Relaxed structures from a DFT study of Ge on As's site at the As core of the 30° Shockley partial in BAs (F-43m)

They can include metastable forms and reference structures, such as a clean host or a free molecule. Learned potentials proposed many of the starting structures, and made any amorphous part.

The defect in the dipole's cell (As287B288Ge, charge +1), relaxed in r2SCAN:
576
Lattice="18.0959 -16.6167 0.8433 17.1672 16.6167 -0.6945 0 0 13.5337" pbc="T T T"
As 10.553 7.95 -0.267
B 12.527 8.635 -0.17
B 24.258 8.64 -0.211
B 14.575 3.105 -0.056
As 14.524 5.179 -0.115
As 20.396 5.179 -0.094
B 16.48 5.865 -0.093
B 22.336 5.876 -0.138
As 16.462 7.939 -0.107
As 22.317 7.939 -0.149
B 18.417 8.625 -0.103
As 12.545 10.72 -0.149
As 18.424 10.699 -0.079
B 14.52 11.398 -0.089
B 20.375 11.384 -0.1
As 18.507 2.414 -0.02
B 20.443 3.109 -0.046
As 14.572 13.475 -0.018
As 20.407 13.458 -0.043
B 16.545 14.168 0.003
As 10.89 -0.375 0.141
As 16.662 -0.351 0.089
B 12.793 0.33 0.081
B 18.593 0.341 0.069
B 22.657 -2.408 0.226
B 10.932 -2.464 0.255
As 24.712 -5.854 0.381
B 9.054 -5.298 0.404
As 9.041 -3.275 0.389
As 26.688 -3.019 0.422
As 7.089 -5.931 0.496
B 26.683 -5.132 0.472
B 5.179 -2.467 0.602
As 5.225 -0.36 0.738
B 28.707 -2.376 0.773
B 3.337 0.35 0.829
As 34.775 -0.354 0.971
B 32.857 0.352 1.021
As 3.549 2.433 1.01
B 5.553 3.114 1.082
As 28.854 -0.297 1.158
As 5.596 5.191 1.161
B 29.117 3.183 1.298
As 29.141 5.233 1.327
B 7.581 5.854 1.321
B 25.253 5.913 1.445
B 9.566 8.661 1.391
As 9.645 2.358 1.498
As 27.183 2.521 1.489
As 11.562 5.169 1.494
As 23.321 5.195 1.54
As 13.514 7.945 1.538
As 25.239 7.962 1.451
As 21.434 2.422 1.646
B 11.603 3.089 1.565
B 23.361 3.127 1.583
As 17.467 5.176 1.609
B 13.526 5.865 1.557
B 19.415 5.865 1.598
As 19.394 7.935 1.585
B 15.479 8.629 1.58
B 21.341 8.623 1.555
As 15.493 10.707 1.606
As 21.342 10.687 1.573
B 17.455 11.393 1.622
As 8.08 -0.558 1.693
B 21.534 0.349 1.73
As 15.572 2.413 1.661
B 17.518 3.103 1.66
As 17.499 13.469 1.686
B 19.455 14.163 1.673
B 17.751 -13.475 1.847
As 13.745 -0.359 1.803
As 19.6 -0.348 1.762
As 25.399 -0.296 1.752
B 9.895 0.306 1.816
B 15.676 0.34 1.772
As 15.795 -14.173 1.86
As 17.801 -11.401 1.912
B 19.763 -10.714 1.927
B 15.868 -7.945 1.949
As 15.851 -5.875 1.937
B 17.799 -5.185 1.926
As 11.906 -3.138 1.948
As 17.752 -3.112 1.875
B 13.836 -2.432 1.888
B 19.698 -2.421 1.872
B 13.917 -10.699 1.962
As 13.921 -8.635 1.98
As 19.782 -8.637 1.953
B 21.746 -7.95 1.995
As 21.74 -5.871 1.976
B 11.945 -5.208 1.992
B 23.702 -5.174 2.038
As 23.669 -3.093 1.967
B 25.621 -2.359 2.023
As 25.695 -8.662 2.14
B 10.025 -7.98 2.081
As 10.014 -5.93 2.086
B 8.073 -2.558 2.082
As 27.678 -5.855 2.208
B 6.118 -5.248 2.212
As 6.133 -3.192 2.246
B 27.168 0.569 2.176
B 29.663 -5.194 2.374
B 6.343 0.311 2.412
As 29.707 -3.113 2.451
B 31.708 -2.441 2.523
As 2.382 -0.359 2.502
B 0.463 0.349 2.553
As 31.904 -0.355 2.696
B 30.025 0.348 2.781
As 6.554 2.381 2.768
As 30.083 2.452 2.933
B 28.171 5.92 3.039
B 8.575 3.027 3.092
B 26.211 3.285 3.141
As 8.577 5.136 3.057
As 26.208 5.29 3.134
As 10.552 7.951 3.117
B 10.552 5.852 3.151
B 22.343 5.874 3.244
As 22.32 7.939 3.234
B 12.525 8.637 3.215
B 24.266 8.63 3.171
As 12.542 10.723 3.238
As 12.617 2.4 3.305
As 24.327 2.457 3.279
B 14.57 3.101 3.329
B 20.451 3.107 3.336
As 14.521 5.176 3.269
As 20.402 5.178 3.288
B 16.478 5.864 3.291
As 16.462 7.939 3.276
B 18.418 8.626 3.28
As 18.427 10.7 3.303
B 14.517 11.399 3.299
B 20.381 11.387 3.283
As 20.418 13.462 3.337
B 18.615 0.342 3.447
B 24.364 0.367 3.392
As 18.514 2.415 3.362
As 14.565 13.477 3.373
B 16.537 14.168 3.393
As 18.705 -14.176 3.53
As 16.68 -0.35 3.468
As 22.478 -0.337 3.46
B 12.74 0.329 3.485
B 14.85 -13.466 3.576
B 20.68 -13.478 3.55
As 14.883 -11.396 3.634
As 20.736 -11.404 3.621
B 16.833 -10.708 3.613
As 16.845 -8.635 3.637
B 18.8 -7.947 3.641
As 18.786 -5.874 3.627
B 14.87 -5.19 3.629
B 20.741 -5.186 3.649
As 14.825 -3.12 3.581
As 20.695 -3.112 3.59
B 10.924 -2.457 3.646
B 16.763 -2.424 3.555
B 22.643 -2.408 3.613
As 10.806 -0.389 3.552
B 22.712 -10.722 3.682
As 11.005 -8.651 3.748
As 22.735 -8.639 3.704
B 12.946 -7.951 3.683
As 12.93 -5.887 3.672
B 24.708 -7.952 3.799
As 24.714 -5.855 3.763
B 9.03 -5.236 3.793
As 9.01 -3.169 3.785
As 26.703 -3.033 3.799
As 7.088 -5.928 3.881
B 26.689 -5.138 3.853
B 5.205 -2.474 3.985
B 27.228 0.564 4.002
B 28.735 -2.393 4.135
As 5.342 -0.386 4.098
B 3.412 0.341 4.185
As 34.748 -0.355 4.381
As 28.987 -0.321 4.42
B 32.825 0.352 4.434
As 3.562 2.429 4.385
B 5.56 3.105 4.455
As 5.6 5.187 4.538
B 29.136 3.19 4.648
As 27.214 2.513 4.721
As 29.148 5.236 4.7
B 7.583 5.853 4.702
B 9.565 8.661 4.776
As 9.619 2.354 4.888
B 11.593 3.081 4.95
As 11.556 5.164 4.879
As 23.319 5.197 4.933
B 13.523 5.861 4.941
B 25.252 5.915 4.857
As 13.513 7.942 4.921
As 25.239 7.964 4.853
B 21.34 8.62 4.938
As 25.525 -0.282 5.013
As 15.577 2.413 5.042
As 21.43 2.422 5.038
B 17.52 3.104 5.041
B 23.356 3.129 4.975
As 17.468 5.176 4.99
B 19.416 5.864 4.979
As 19.394 7.934 4.967
B 15.479 8.627 4.963
As 15.495 10.704 4.987
As 21.338 10.683 4.959
B 17.458 11.392 5.003
B 15.689 0.34 5.142
B 21.515 0.348 5.138
As 17.504 13.467 5.066
B 19.462 14.162 5.052
B 17.747 -13.474 5.236
As 13.765 -0.359 5.168
As 19.59 -0.348 5.165
B 9.798 0.3 5.246
As 15.787 -14.173 5.252
As 17.799 -11.4 5.297
B 13.92 -10.696 5.341
B 19.762 -10.711 5.313
As 19.782 -8.634 5.338
B 15.869 -7.945 5.333
As 15.852 -5.875 5.322
B 17.798 -5.186 5.31
As 11.915 -3.142 5.326
As 17.751 -3.113 5.261
As 23.682 -3.082 5.345
B 13.842 -2.433 5.266
B 19.695 -2.422 5.259
As 13.923 -8.633 5.363
B 21.747 -7.947 5.38
As 10.017 -5.933 5.45
As 21.743 -5.866 5.36
B 11.949 -5.211 5.371
B 23.709 -5.167 5.419
B 25.647 -2.346 5.386
As 25.696 -8.662 5.523
B 10.026 -7.982 5.453
B 8.044 -2.563 5.545
As 27.674 -5.853 5.594
B 6.113 -5.257 5.6
As 6.115 -3.206 5.648
B 29.656 -5.189 5.764
As 29.693 -3.103 5.846
B 31.689 -2.434 5.915
As 8.035 -0.558 5.912
As 2.414 -0.359 5.862
B 6.23 0.334 5.853
B 0.495 0.35 5.917
As 31.806 -0.342 6.112
B 29.855 0.381 6.203
As 6.529 2.397 6.165
As 30.033 2.464 6.323
As 8.573 5.139 6.444
B 28.177 5.907 6.42
B 8.568 3.033 6.483
B 26.272 3.116 6.513
As 26.243 5.2 6.51
B 10.551 5.852 6.535
As 10.552 7.95 6.5
B 22.337 5.876 6.628
As 22.317 7.939 6.618
B 12.526 8.635 6.597
B 24.258 8.639 6.555
As 12.545 10.72 6.618
B 24.513 0.379 6.74
As 12.627 2.403 6.684
As 18.508 2.414 6.747
As 24.349 2.44 6.654
B 14.577 3.105 6.71
B 20.444 3.109 6.72
As 14.524 5.178 6.652
As 20.397 5.179 6.673
B 16.481 5.865 6.674
As 16.462 7.939 6.66
B 18.418 8.625 6.664
As 18.424 10.698 6.687
B 14.52 11.398 6.678
B 20.376 11.384 6.668
As 14.571 13.474 6.749
As 20.402 13.457 6.725
As 22.559 -0.337 6.82
B 12.799 0.332 6.845
B 18.595 0.341 6.835
B 16.544 14.167 6.77
As 18.715 -14.175 6.909
B 20.688 -13.48 6.929
B 16.759 -2.424 6.939
As 10.903 -0.384 6.919
As 16.665 -0.351 6.855
B 14.826 -13.472 6.964
As 14.875 -11.399 7.019
As 20.739 -11.405 7.002
B 16.829 -10.71 6.998
As 16.844 -8.636 7.021
B 18.799 -7.947 7.025
As 18.788 -5.872 7.01
B 14.867 -5.191 7.013
B 20.745 -5.183 7.031
As 14.822 -3.12 6.966
As 20.703 -3.107 6.971
B 10.94 -2.471 7.024
B 22.657 -2.408 6.992
B 22.715 -10.727 7.064
As 11 -8.653 7.13
As 22.736 -8.641 7.086
B 12.944 -7.954 7.067
As 12.926 -5.889 7.057
As 24.712 -5.854 7.148
B 24.708 -7.952 7.182
B 9.053 -5.302 7.168
B 26.683 -5.131 7.239
As 9.05 -3.279 7.165
As 26.688 -3.019 7.189
As 7.089 -5.933 7.265
B 5.176 -2.473 7.374
B 28.707 -2.376 7.54
As 5.229 -0.37 7.512
B 3.342 0.352 7.595
As 34.772 -0.354 7.738
B 32.855 0.353 7.787
As 3.549 2.435 7.779
As 28.853 -0.297 7.925
B 5.555 3.11 7.854
As 5.597 5.19 7.928
B 29.116 3.183 8.065
As 29.141 5.233 8.094
B 7.582 5.855 8.089
B 25.253 5.912 8.211
As 25.239 7.961 8.218
B 9.566 8.661 8.158
As 9.647 2.364 8.268
As 27.183 2.521 8.256
B 11.607 3.091 8.332
B 23.361 3.127 8.35
As 11.562 5.171 8.262
As 23.321 5.195 8.307
B 13.527 5.866 8.324
As 13.515 7.946 8.305
B 15.479 8.63 8.347
B 21.342 8.622 8.322
As 21.341 10.686 8.341
As 15.574 2.414 8.428
As 21.435 2.422 8.413
B 17.519 3.104 8.426
As 17.468 5.176 8.375
B 19.415 5.865 8.364
As 19.394 7.935 8.352
As 15.493 10.707 8.372
B 17.455 11.393 8.388
B 19.454 14.163 8.442
As 8.095 -0.564 8.524
As 19.601 -0.348 8.529
As 25.399 -0.296 8.519
B 15.68 0.34 8.536
B 21.534 0.349 8.497
As 17.498 13.469 8.453
As 15.794 -14.173 8.626
B 17.75 -13.475 8.614
As 17.753 -3.113 8.642
B 19.699 -2.421 8.639
As 13.75 -0.359 8.57
B 9.908 0.312 8.581
As 17.801 -11.401 8.679
B 13.917 -10.7 8.729
B 19.763 -10.713 8.695
As 13.922 -8.635 8.747
As 19.782 -8.636 8.72
B 15.868 -7.946 8.716
As 15.852 -5.876 8.704
As 21.74 -5.87 8.743
B 17.799 -5.185 8.693
As 11.911 -3.141 8.72
As 23.669 -3.093 8.734
B 13.838 -2.433 8.654
B 10.026 -7.983 8.844
B 21.746 -7.95 8.762
B 11.947 -5.21 8.758
B 23.702 -5.174 8.805
B 25.621 -2.359 8.79
As 25.695 -8.661 8.907
As 10.016 -5.935 8.851
B 8.072 -2.572 8.851
B 27.167 0.569 8.943
As 27.678 -5.855 8.974
B 6.118 -5.251 8.98
As 6.128 -3.197 9.02
B 29.663 -5.194 9.141
As 29.706 -3.113 9.218
B 6.344 0.315 9.187
B 31.708 -2.441 9.29
As 2.38 -0.359 9.267
B 0.462 0.35 9.316
As 31.903 -0.355 9.463
B 30.024 0.348 9.548
As 6.558 2.385 9.541
As 30.083 2.452 9.7
As 8.579 5.138 9.825
B 28.171 5.921 9.806
B 8.584 3.03 9.868
B 26.21 3.285 9.908
As 26.208 5.29 9.901
B 10.554 5.855 9.919
As 10.553 7.953 9.884
B 24.266 8.629 9.938
As 24.327 2.457 10.046
As 14.522 5.178 10.036
B 22.343 5.874 10.011
As 16.462 7.94 10.043
As 22.32 7.938 10.001
B 12.526 8.638 9.982
B 18.418 8.626 10.047
As 12.542 10.724 10.005
As 12.618 2.403 10.073
As 18.513 2.415 10.129
B 14.572 3.103 10.095
B 20.451 3.107 10.103
As 20.401 5.178 10.055
B 16.479 5.865 10.057
As 18.427 10.7 10.07
B 14.517 11.4 10.066
B 20.38 11.387 10.05
As 14.565 13.477 10.14
As 20.419 13.462 10.105
As 16.68 -0.35 10.235
As 22.478 -0.337 10.227
B 12.744 0.33 10.243
B 18.614 0.342 10.214
B 24.363 0.367 10.159
B 16.537 14.168 10.16
As 18.704 -14.176 10.296
B 14.849 -13.466 10.343
B 20.679 -13.478 10.319
As 14.826 -3.119 10.349
B 16.763 -2.424 10.322
As 10.814 -0.385 10.33
As 14.883 -11.396 10.401
As 20.736 -11.404 10.388
B 16.833 -10.708 10.38
B 22.712 -10.723 10.449
As 16.845 -8.635 10.404
B 18.799 -7.947 10.408
As 12.93 -5.887 10.44
As 18.786 -5.873 10.394
B 14.87 -5.19 10.395
B 20.741 -5.186 10.416
As 20.695 -3.112 10.357
B 10.923 -2.456 10.411
B 22.643 -2.408 10.38
As 11.005 -8.65 10.514
As 22.735 -8.639 10.47
B 12.946 -7.951 10.45
As 24.714 -5.855 10.53
B 24.708 -7.952 10.566
As 7.088 -5.93 10.65
B 9.032 -5.242 10.551
B 26.689 -5.138 10.62
As 9.011 -3.179 10.564
As 26.703 -3.033 10.566
B 5.205 -2.473 10.758
B 27.228 0.564 10.77
B 28.735 -2.393 10.902
As 5.337 -0.382 10.881
B 3.407 0.342 10.943
As 34.748 -0.354 11.146
As 28.987 -0.321 11.187
B 32.825 0.352 11.2
As 3.562 2.428 11.152
B 5.561 3.106 11.227
As 5.601 5.187 11.304
B 29.136 3.191 11.415
As 27.214 2.513 11.488
As 29.147 5.237 11.468
B 7.584 5.853 11.471
B 9.565 8.662 11.543
As 11.56 5.17 11.646
B 25.251 5.915 11.624
As 25.239 7.964 11.621
As 9.631 2.355 11.656
B 11.594 3.091 11.715
B 23.356 3.129 11.742
As 23.319 5.197 11.7
B 13.525 5.865 11.708
B 19.415 5.863 11.746
As 13.515 7.945 11.688
As 19.392 7.932 11.734
B 15.48 8.628 11.73
B 21.338 8.618 11.705
As 21.336 10.68 11.726
As 25.525 -0.281 11.78
As 15.575 2.413 11.809
As 21.43 2.422 11.805
B 17.519 3.104 11.808
As 17.468 5.176 11.757
As 15.495 10.705 11.754
B 17.458 11.392 11.77
As 17.505 13.468 11.833
B 19.462 14.163 11.82
As 13.761 -0.358 11.936
As 19.589 -0.348 11.932
B 15.687 0.34 11.908
B 21.514 0.348 11.905
As 15.787 -14.173 12.018
B 17.746 -13.475 12.003
As 17.75 -3.113 12.028
B 13.84 -2.432 12.032
B 19.695 -2.422 12.026
B 9.798 0.305 11.997
As 17.799 -11.401 12.064
B 13.92 -10.696 12.108
B 19.762 -10.711 12.08
As 13.923 -8.633 12.131
As 19.782 -8.634 12.104
B 15.869 -7.944 12.1
B 21.748 -7.947 12.146
As 15.851 -5.875 12.089
As 21.743 -5.866 12.126
B 11.947 -5.209 12.137
B 17.798 -5.185 12.077
As 11.912 -3.14 12.095
As 23.682 -3.081 12.112
B 10.025 -7.981 12.22
As 10.015 -5.931 12.217
B 23.709 -5.167 12.186
B 25.647 -2.346 12.153
As 25.696 -8.663 12.29
B 8.045 -2.571 12.304
As 27.675 -5.853 12.361
B 6.105 -5.259 12.367
As 6.124 -3.211 12.415
B 29.657 -5.188 12.531
As 29.694 -3.102 12.613
Ge 8.03 -0.556 12.628
As 2.413 -0.358 12.629
B 6.223 0.343 12.624
B 31.689 -2.434 12.682
B 0.494 0.35 12.682
As 31.807 -0.342 12.878
As 6.525 2.39 12.933
B 29.855 0.381 12.97
As 30.033 2.464 13.09
B 8.566 3.029 13.246
As 8.574 5.135 13.211
B 28.177 5.909 13.187
B 26.272 3.116 13.28
As 26.242 5.2 13.277
B 10.551 5.853 13.302
As 24.349 2.44 13.421
B 24.513 0.379 13.507
As 12.625 2.403 13.451
As 22.559 -0.337 13.587
As 18.715 -14.176 13.675
B 14.826 -13.473 13.731
B 20.688 -13.481 13.696
As 14.819 -3.119 13.733
As 20.702 -3.107 13.738
B 16.757 -2.424 13.706
As 14.875 -11.399 13.786
As 20.74 -11.406 13.768
B 16.829 -10.711 13.765
B 22.715 -10.727 13.83
As 16.844 -8.636 13.788
B 12.943 -7.953 13.834
B 18.799 -7.947 13.792
As 12.924 -5.887 13.824
As 18.788 -5.872 13.777
B 14.866 -5.19 13.78
B 20.745 -5.183 13.798
As 10.999 -8.65 13.898
As 22.736 -8.641 13.852
B 24.708 -7.952 13.949
